## mercury(II) cyanamide (space group P2₁/c), +2.4% [001] uniaxial strain, lateral dimensions fixed
HSE06 hybrid DFT results
theoretical min. direct gap: 3.478 eV